Calculated properties

indium aluminum nitride InAlN2 (space group R3m, no. 160), -1.5% biaxial strain in the (10-10) plane
functional: DFT-r2SCAN
lattice strain Δd/d0 of the (10-10) planes: 1.169 %

Sc2SiTe (space group R-3m, no. 166), +2% biaxial strain in the (10-10) plane
functional: DFT-r2SCAN
lattice strain Δd/d0 of the (10-10) planes: -1.453 %